Relaxed structures from a DFT study of SiH2Cl adsorbed on Si-terminated tetragonal WSi2(112) precovered with 9.6 Si per nm²

They can include metastable forms and reference structures, such as a clean host or a free molecule. Learned potentials proposed many of the starting structures, and made any amorphous part.

A slab (ClH2Si73W24), relaxed in rev-vdW-DF2 with the first 48 atoms held:
100
Lattice="12.8777 0 0 -3.2607 9.6582 0 0 0 27.5" pbc="T T F"
Si 3.079 3.092 6
Si 9.518 3.092 6
Si -0.154 6.311 6
Si 6.285 6.311 6
Si 3.051 9.531 6
Si 9.49 9.531 6
Si 5.51 2.3 6.67
Si 11.949 2.3 6.67
Si 2.276 5.519 6.67
Si 8.715 5.519 6.67
Si -0.957 8.739 6.67
Si 5.482 8.739 6.67
W 1.479 1.485 7.322
W 7.918 1.485 7.322
W 4.685 4.705 7.322
W 11.124 4.705 7.322
W 1.451 7.924 7.322
W 7.89 7.924 7.322
Si 3.887 0.671 7.973
Si 10.326 0.671 7.973
Si 0.654 3.89 7.973
Si 7.093 3.89 7.973
Si 3.86 7.109 7.973
Si 10.299 7.109 7.973
Si 3.085 3.098 8.643
Si 9.524 3.098 8.643
Si -0.148 6.317 8.643
Si 6.29 6.317 8.643
Si 3.057 9.537 8.643
Si 9.496 9.537 8.643
W 5.493 2.283 9.294
W 11.932 2.283 9.294
W 2.26 5.503 9.294
W 8.699 5.503 9.294
W -0.973 8.722 9.294
W 5.465 8.722 9.294
Si 1.462 1.468 9.946
Si 7.901 1.468 9.946
Si 4.668 4.688 9.946
Si 11.107 4.688 9.946
Si 1.435 7.907 9.946
Si 7.874 7.907 9.946
Si 3.893 0.676 10.616
Si 10.332 0.676 10.616
Si 0.66 3.896 10.616
Si 7.099 3.896 10.616
Si 3.866 7.115 10.616
Si 10.304 7.115 10.616
W 3.083 3.094 11.294
W 9.519 3.09 11.327
W -0.163 6.317 11.312
W 6.287 6.307 11.287
W 3.046 9.528 11.291
W 9.488 9.535 11.293
Si 5.491 2.291 11.919
Si 11.95 2.279 11.91
Si 2.272 5.498 11.904
Si 8.692 5.516 11.925
Si -0.98 8.739 11.927
Si 5.479 8.722 11.898
Si 1.478 1.477 12.638
Si 4.68 4.697 12.631
Si 7.886 7.913 12.637
Si 7.894 1.467 12.703
Si 11.109 4.694 12.682
Si 1.429 7.915 12.68
W 10.333 0.676 13.241
W 0.677 3.931 13.213
W 7.11 3.909 13.229
W 3.856 7.12 13.2
W 10.307 7.13 13.239
W 3.916 0.685 13.251
Si 3.05 3.068 13.875
Si -0.213 6.28 13.922
Si 6.245 6.337 13.855
Si 2.994 9.439 13.887
Si 9.493 9.504 13.887
Si 9.473 3.033 13.953
Si 11.862 2.515 14.461
Si 5.371 8.848 14.461
Si 5.844 2.111 14.62
Si 8.957 5.365 14.581
Si 2.101 5.793 14.554
Si -0.733 8.616 14.602
Si 6.356 4.629 15.615
Si 3.205 1.289 15.699
Si 1.265 3.235 15.664
Si 4.407 6.432 15.674
Si 9.597 7.625 15.707
Si 7.809 9.583 15.695
Si 4.05 3.656 16.042
Si 0.373 0.935 16.083
Si 6.798 7.427 16.111
H 8.246 1.28 16.616
Si 6.753 1.44 16.703
Si 2.461 5.247 16.906
Si 8.287 5.698 16.927
Si -1.214 9.087 16.943
Cl 2.723 9.19 17.159
H 6.406 2.285 17.887

A slab (ClH2Si73W24), relaxed in rev-vdW-DF2 with the first 48 atoms held:
100
Lattice="12.8777 0 0 -3.2607 9.6582 0 0 0 27.5" pbc="T T F"
Si 3.079 3.092 6
Si 9.518 3.092 6
Si -0.154 6.311 6
Si 6.285 6.311 6
Si 3.051 9.531 6
Si 9.49 9.531 6
Si 5.51 2.3 6.67
Si 11.949 2.3 6.67
Si 2.276 5.519 6.67
Si 8.715 5.519 6.67
Si -0.957 8.739 6.67
Si 5.482 8.739 6.67
W 1.479 1.485 7.322
W 7.918 1.485 7.322
W 4.685 4.705 7.322
W 11.124 4.705 7.322
W 1.451 7.924 7.322
W 7.89 7.924 7.322
Si 3.887 0.671 7.973
Si 10.326 0.671 7.973
Si 0.654 3.89 7.973
Si 7.093 3.89 7.973
Si 3.86 7.109 7.973
Si 10.299 7.109 7.973
Si 3.085 3.098 8.643
Si 9.524 3.098 8.643
Si -0.148 6.317 8.643
Si 6.29 6.317 8.643
Si 3.057 9.537 8.643
Si 9.496 9.537 8.643
W 5.493 2.283 9.294
W 11.932 2.283 9.294
W 2.26 5.503 9.294
W 8.699 5.503 9.294
W -0.973 8.722 9.294
W 5.465 8.722 9.294
Si 1.462 1.468 9.946
Si 7.901 1.468 9.946
Si 4.668 4.688 9.946
Si 11.107 4.688 9.946
Si 1.435 7.907 9.946
Si 7.874 7.907 9.946
Si 3.893 0.676 10.616
Si 10.332 0.676 10.616
Si 0.66 3.896 10.616
Si 7.099 3.896 10.616
Si 3.866 7.115 10.616
Si 10.304 7.115 10.616
W 3.078 3.101 11.31
W 9.515 3.087 11.322
W -0.164 6.303 11.311
W 6.291 6.306 11.291
W 3.058 9.531 11.295
W 9.482 9.53 11.307
Si 5.483 2.301 11.946
Si 11.963 2.276 11.912
Si 2.266 5.505 11.9
Si 8.691 5.512 11.914
Si -0.979 8.731 11.915
Si 5.478 8.721 11.886
Si 7.913 1.461 12.617
Si 7.889 7.919 12.616
Si 1.481 1.482 12.683
Si 4.66 4.69 12.655
Si 11.101 4.692 12.688
Si 1.421 7.909 12.701
W 3.908 0.677 13.178
W 0.688 3.939 13.233
W 3.869 7.144 13.2
W 10.342 0.689 13.271
W 7.094 3.923 13.257
W 10.303 7.113 13.253
Si 9.369 3.008 13.932
Si 3 3.104 13.92
Si -0.192 6.298 13.916
Si 6.24 6.323 13.861
Si 2.994 9.438 13.897
Si 9.524 9.482 13.892
Si 11.639 2.668 14.397
Si 5.821 2.009 14.543
Si 5.458 8.787 14.454
Si 8.917 5.365 14.568
Si 2.173 5.725 14.564
Si -0.707 8.659 14.596
Si 6.239 4.593 15.637
Si 3.709 1.45 15.694
Si 4.435 6.528 15.668
Si 9.492 7.504 15.693
Si 0.549 3.132 15.772
Si 7.923 9.608 15.768
Si 0.598 0.777 16.061
Si 3.945 3.839 16.07
Si 6.835 7.437 16.126
H -1.31 5.461 16.846
Si 2.573 5.599 16.926
Si 8.193 5.625 16.939
Si -0.765 9.307 16.918
Si -0.783 4.17 17.404
Cl 10.448 2.974 17.919
H -0.08 4.419 18.694

A slab (ClH2Si73W24), relaxed in rev-vdW-DF2 with the first 48 atoms held:
100
Lattice="12.8777 0 0 -3.2607 9.6582 0 0 0 27.5" pbc="T T F"
Si 3.079 3.092 6
Si 9.518 3.092 6
Si -0.154 6.311 6
Si 6.285 6.311 6
Si 3.051 9.531 6
Si 9.49 9.531 6
Si 5.51 2.3 6.67
Si 11.949 2.3 6.67
Si 2.276 5.519 6.67
Si 8.715 5.519 6.67
Si -0.957 8.739 6.67
Si 5.482 8.739 6.67
W 1.479 1.485 7.322
W 7.918 1.485 7.322
W 4.685 4.705 7.322
W 11.124 4.705 7.322
W 1.451 7.924 7.322
W 7.89 7.924 7.322
Si 3.887 0.671 7.973
Si 10.326 0.671 7.973
Si 0.654 3.89 7.973
Si 7.093 3.89 7.973
Si 3.86 7.109 7.973
Si 10.299 7.109 7.973
Si 3.085 3.098 8.643
Si 9.524 3.098 8.643
Si -0.148 6.317 8.643
Si 6.29 6.317 8.643
Si 3.057 9.537 8.643
Si 9.496 9.537 8.643
W 5.493 2.283 9.294
W 11.932 2.283 9.294
W 2.26 5.503 9.294
W 8.699 5.503 9.294
W -0.973 8.722 9.294
W 5.465 8.722 9.294
Si 1.462 1.468 9.946
Si 7.901 1.468 9.946
Si 4.668 4.688 9.946
Si 11.107 4.688 9.946
Si 1.435 7.907 9.946
Si 7.874 7.907 9.946
Si 3.893 0.676 10.616
Si 10.332 0.676 10.616
Si 0.66 3.896 10.616
Si 7.099 3.896 10.616
Si 3.866 7.115 10.616
Si 10.304 7.115 10.616
W 3.094 3.093 11.323
W 9.508 3.082 11.321
W -0.165 6.313 11.3
W 6.285 6.31 11.296
W 3.053 9.533 11.304
W 9.484 9.536 11.296
Si 5.479 2.305 11.911
Si 11.947 2.269 11.934
Si 2.268 5.501 11.894
Si 8.692 5.52 11.905
Si -0.986 8.732 11.905
Si 5.481 8.72 11.922
Si 1.463 1.472 12.634
Si 7.899 1.473 12.63
Si 4.662 4.716 12.649
Si 1.431 7.909 12.65
Si 11.102 4.687 12.682
Si 7.893 7.919 12.654
W 3.903 0.663 13.215
W 0.698 3.913 13.174
W 3.851 7.13 13.215
W 10.325 7.11 13.225
W 10.325 0.687 13.292
W 7.095 3.942 13.265
Si 2.988 3.049 13.946
Si 9.373 3.033 13.927
Si -0.185 6.253 13.896
Si 6.291 6.351 13.882
Si 2.972 9.476 13.915
Si 9.528 9.482 13.892
Si 5.688 2.174 14.447
Si 11.633 2.807 14.514
Si 2.138 5.784 14.526
Si -0.692 8.558 14.548
Si 5.278 8.961 14.498
Si 8.872 5.461 14.592
Si 0.812 3.063 15.639
Si 3.243 1.196 15.655
Si 6.297 4.645 15.712
Si 9.779 7.578 15.733
Si 7.886 9.638 15.736
Si 4.669 6.819 15.762
Si 0.539 0.736 16.099
Si 4.157 3.442 16.088
Si 7.114 7.402 16.103
Si 2.245 4.754 16.665
Si -1.047 8.944 16.919
Si 8.353 5.572 16.959
Cl -0.661 5.487 18.533
Si 1.403 5.77 18.598
H 1.667 7.237 18.607
H 1.907 5.146 19.854

A slab (ClH2Si73W24), relaxed in rev-vdW-DF2 with the first 48 atoms held:
100
Lattice="12.8777 0 0 -3.2607 9.6582 0 0 0 27.5" pbc="T T F"
Si 3.079 3.092 6
Si 9.518 3.092 6
Si -0.154 6.311 6
Si 6.285 6.311 6
Si 3.051 9.531 6
Si 9.49 9.531 6
Si 5.51 2.3 6.67
Si 11.949 2.3 6.67
Si 2.276 5.519 6.67
Si 8.715 5.519 6.67
Si -0.957 8.739 6.67
Si 5.482 8.739 6.67
W 1.479 1.485 7.322
W 7.918 1.485 7.322
W 4.685 4.705 7.322
W 11.124 4.705 7.322
W 1.451 7.924 7.322
W 7.89 7.924 7.322
Si 3.887 0.671 7.973
Si 10.326 0.671 7.973
Si 0.654 3.89 7.973
Si 7.093 3.89 7.973
Si 3.86 7.109 7.973
Si 10.299 7.109 7.973
Si 3.085 3.098 8.643
Si 9.524 3.098 8.643
Si -0.148 6.317 8.643
Si 6.29 6.317 8.643
Si 3.057 9.537 8.643
Si 9.496 9.537 8.643
W 5.493 2.283 9.294
W 11.932 2.283 9.294
W 2.26 5.503 9.294
W 8.699 5.503 9.294
W -0.973 8.722 9.294
W 5.465 8.722 9.294
Si 1.462 1.468 9.946
Si 7.901 1.468 9.946
Si 4.668 4.688 9.946
Si 11.107 4.688 9.946
Si 1.435 7.907 9.946
Si 7.874 7.907 9.946
Si 3.893 0.676 10.616
Si 10.332 0.676 10.616
Si 0.66 3.896 10.616
Si 7.099 3.896 10.616
Si 3.866 7.115 10.616
Si 10.304 7.115 10.616
W 3.086 3.102 11.301
W 9.509 3.088 11.315
W -0.159 6.31 11.289
W 6.288 6.311 11.295
W 3.061 9.532 11.274
W 9.484 9.531 11.289
Si 5.476 2.314 11.928
Si 2.275 5.516 11.913
Si 8.702 5.513 11.914
Si -0.976 8.732 11.907
Si 5.479 8.721 11.922
Si 11.951 2.276 11.952
Si 7.905 1.465 12.621
Si 7.894 7.921 12.64
Si 1.48 1.476 12.652
Si 4.652 4.704 12.659
Si 11.105 4.694 12.693
Si 1.427 7.894 12.669
W 3.916 0.664 13.156
W 0.697 3.929 13.175
W 10.327 7.112 13.22
W 3.862 7.153 13.224
W 10.323 0.689 13.282
W 7.083 3.922 13.256
Si 2.952 9.438 13.845
Si 9.363 3.027 13.931
Si 2.967 3.076 13.915
Si -0.168 6.279 13.891
Si 6.31 6.316 13.868
Si 9.523 9.492 13.86
Si 5.79 2.045 14.482
Si 11.623 2.849 14.527
Si 8.822 5.48 14.616
Si 2.219 5.677 14.613
Si -0.641 8.604 14.559
Si 5.269 9.106 14.647
Si 3.7 1.44 15.66
Si 0.701 3.236 15.734
Si 6.183 4.582 15.678
Si 4.72 6.718 15.676
Si 9.762 7.634 15.684
Si 7.926 9.656 15.715
Si 0.626 0.837 15.989
Si 3.885 3.809 16.093
Si 7.13 7.376 16.061
Si 4.534 9.595 16.844
Si 2.01 5.04 16.943
Si -0.81 9.268 16.874
Si 8.191 5.478 16.98
H 3.068 9.274 16.957
Cl 7.961 2.016 17.186
H 5.306 8.982 17.966

A slab (ClH2Si73W24), relaxed in rev-vdW-DF2 with the first 48 atoms held:
100
Lattice="12.8777 0 0 -3.2607 9.6582 0 0 0 27.5" pbc="T T F"
Si 3.079 3.092 6
Si 9.518 3.092 6
Si -0.154 6.311 6
Si 6.285 6.311 6
Si 3.051 9.531 6
Si 9.49 9.531 6
Si 5.51 2.3 6.67
Si 11.949 2.3 6.67
Si 2.276 5.519 6.67
Si 8.715 5.519 6.67
Si -0.957 8.739 6.67
Si 5.482 8.739 6.67
W 1.479 1.485 7.322
W 7.918 1.485 7.322
W 4.685 4.705 7.322
W 11.124 4.705 7.322
W 1.451 7.924 7.322
W 7.89 7.924 7.322
Si 3.887 0.671 7.973
Si 10.326 0.671 7.973
Si 0.654 3.89 7.973
Si 7.093 3.89 7.973
Si 3.86 7.109 7.973
Si 10.299 7.109 7.973
Si 3.085 3.098 8.643
Si 9.524 3.098 8.643
Si -0.148 6.317 8.643
Si 6.29 6.317 8.643
Si 3.057 9.537 8.643
Si 9.496 9.537 8.643
W 5.493 2.283 9.294
W 11.932 2.283 9.294
W 2.26 5.503 9.294
W 8.699 5.503 9.294
W -0.973 8.722 9.294
W 5.465 8.722 9.294
Si 1.462 1.468 9.946
Si 7.901 1.468 9.946
Si 4.668 4.688 9.946
Si 11.107 4.688 9.946
Si 1.435 7.907 9.946
Si 7.874 7.907 9.946
Si 3.893 0.676 10.616
Si 10.332 0.676 10.616
Si 0.66 3.896 10.616
Si 7.099 3.896 10.616
Si 3.866 7.115 10.616
Si 10.304 7.115 10.616
W 3.094 3.093 11.323
W 9.509 3.083 11.321
W -0.164 6.312 11.303
W 6.284 6.31 11.295
W 3.051 9.533 11.304
W 9.484 9.538 11.298
Si 5.479 2.303 11.914
Si 11.947 2.271 11.935
Si 2.269 5.499 11.893
Si 8.693 5.52 11.903
Si -0.986 8.733 11.909
Si 5.482 8.721 11.918
Si 1.465 1.476 12.637
Si 7.897 1.471 12.632
Si 4.663 4.712 12.649
Si 11.102 4.689 12.681
Si 1.433 7.911 12.651
Si 7.891 7.919 12.652
W 3.901 0.661 13.22
W 0.699 3.915 13.181
W 3.855 7.131 13.211
W 10.322 7.113 13.225
W 10.32 0.689 13.288
W 7.098 3.939 13.259
Si 9.371 3.032 13.926
Si -0.188 6.256 13.897
Si 6.302 6.347 13.876
Si 2.972 9.473 13.921
Si 9.52 9.488 13.888
Si 2.983 3.044 13.952
Si 5.694 2.168 14.451
Si 11.628 2.823 14.518
Si 2.139 5.787 14.509
Si 5.288 8.943 14.493
Si 8.874 5.462 14.587
Si -0.699 8.56 14.557
Si 3.248 1.189 15.667
Si 0.775 3.123 15.676
Si 6.305 4.637 15.701
Si 4.666 6.749 15.728
Si 9.758 7.6 15.727
Si 7.884 9.645 15.731
Si 0.53 0.77 16.079
Si 4.16 3.442 16.082
Si 7.077 7.423 16.12
Si 2.287 4.817 16.662
Si -1.091 8.951 16.923
Si 8.347 5.596 16.951
Cl 2.352 8.221 17.829
Si 1.866 6.279 18.45
H 0.419 6.306 18.81
H 2.693 5.998 19.657

A slab (Si72W24), relaxed in rev-vdW-DF2 with the first 48 atoms held:
96
Lattice="12.8777 0 0 -3.2607 9.6582 0 0 0 27.5" pbc="T T F"
Si 3.079 3.092 6
Si 9.518 3.092 6
Si -0.154 6.311 6
Si 6.285 6.311 6
Si 3.051 9.531 6
Si 9.49 9.531 6
Si 5.51 2.3 6.67
Si 11.949 2.3 6.67
Si 2.276 5.519 6.67
Si 8.715 5.519 6.67
Si -0.957 8.739 6.67
Si 5.482 8.739 6.67
W 1.479 1.485 7.322
W 7.918 1.485 7.322
W 4.685 4.705 7.322
W 11.124 4.705 7.322
W 1.451 7.924 7.322
W 7.89 7.924 7.322
Si 3.887 0.671 7.973
Si 10.326 0.671 7.973
Si 0.654 3.89 7.973
Si 7.093 3.89 7.973
Si 3.86 7.109 7.973
Si 10.299 7.109 7.973
Si 3.085 3.098 8.643
Si 9.524 3.098 8.643
Si -0.148 6.317 8.643
Si 6.29 6.317 8.643
Si 3.057 9.537 8.643
Si 9.496 9.537 8.643
W 5.493 2.283 9.294
W 11.932 2.283 9.294
W 2.26 5.503 9.294
W 8.699 5.503 9.294
W -0.973 8.722 9.294
W 5.465 8.722 9.294
Si 1.462 1.468 9.946
Si 7.901 1.468 9.946
Si 4.668 4.688 9.946
Si 11.107 4.688 9.946
Si 1.435 7.907 9.946
Si 7.874 7.907 9.946
Si 3.893 0.676 10.616
Si 10.332 0.676 10.616
Si 0.66 3.896 10.616
Si 7.099 3.896 10.616
Si 3.866 7.115 10.616
Si 10.304 7.115 10.616
W 3.085 3.095 11.295
W 9.517 3.087 11.324
W -0.162 6.31 11.311
W 6.286 6.31 11.29
W 3.05 9.529 11.32
W 9.485 9.537 11.297
Si 5.491 2.295 11.903
Si 11.947 2.277 11.918
Si 2.27 5.498 11.908
Si 8.692 5.518 11.918
Si -0.986 8.73 11.913
Si 5.478 8.722 11.912
Si 1.472 1.475 12.628
Si 4.68 4.707 12.622
Si 7.889 7.913 12.638
Si 7.907 1.472 12.679
Si 11.109 4.688 12.686
Si 1.434 7.912 12.687
W 3.889 0.666 13.223
W 0.694 3.923 13.215
W 7.115 3.918 13.233
W 3.857 7.113 13.223
W 10.307 7.125 13.233
W 10.33 0.68 13.256
Si 3.062 3.045 13.874
Si -0.202 6.273 13.915
Si 6.26 6.336 13.864
Si 9.491 9.497 13.891
Si 9.466 3.031 13.95
Si 2.998 9.482 13.952
Si 5.655 2.211 14.451
Si 11.849 2.547 14.481
Si 5.369 8.848 14.49
Si 8.975 5.362 14.581
Si 2.111 5.774 14.563
Si -0.734 8.581 14.575
Si 6.414 4.631 15.65
Si 3.146 1.218 15.669
Si 1.274 3.185 15.654
Si 4.427 6.358 15.665
Si 9.6 7.615 15.703
Si 7.825 9.583 15.719
Si 0.409 0.905 16.077
Si 4.159 3.582 16.055
Si 6.822 7.417 16.113
Si 2.508 5.167 16.899
Si 8.337 5.702 16.933
Si -1.207 9.004 16.921
